Computed values

At the r2SCAN meta-GGA level, Co on Ge's site in zinc-blende GeSi (space group F-43m) (ordered model, charge -1) (remark: rough, as its electronic state depends on the k-points; rough, as its distortion may be an artifact of one k-point) shows a Co displacement from the ideal lattice site of 0.24 angstrom.
At the r2SCAN meta-GGA level, Co<sub>B</sub> in zinc blende BAs (q = -1, 3 unpaired spins) shows a Co displacement from the ideal lattice site of 0.00 angstrom.